PBEsol predicts that rhombohedral In3Al2N2P3 (R3m) (-1.2% [1-100] uniaxial strain) (remark: without LO-TO splitting) has a highest Γ-point phonon frequency of 685 cm-1.
PET-OMAD-S (machine-learned potential) gives GaAl4N5 (Imm2) (+1% uniaxial strain along [100]) a mean atomic volume of 10.7 Å3/atom.